Within DFT-r2SCAN, a Co atom occupying a Ni lattice site (Co_{Ni}) in Li2NiO6I (R3) (1 in every 4 substituted) is found to have a density of states within about 0.4 eV of the Fermi energy of 0.300 states/eV per atom, an electron spin polarization in an energy window around EF of -35.38 %, a total magnetic moment per cell of 12.99 μB and a largest single-site spin moment (m_max) of 3.129 μB. Within DFT-PBEsol, Cr3Mn3Te8 (R-3m) is found to have a density of states within about 0.4 eV of the Fermi energy of 0.711 states/eV per atom, an electron spin polarization in an energy window around EF of -25.95 % and a largest single-site spin moment (m_max) of 4.085 μB. A neutral Ca-on-La antisite (Ca_{La}) (site 1 of 4) in intermetallic CaLa9Y2 (P4/mmm) (supercell of 24 atoms) was studied in DFT-HSE06, where its density of states within about 0.4 eV of the Fermi energy equals 1.209 states/eV per atom. Within DFT (LDA), Ta substituting for Sn in fluorite-type PtSn2 (Fm-3m) (1 in 16) is found to have a density of states within about 0.4 eV of the Fermi energy of 0.402 states/eV per atom.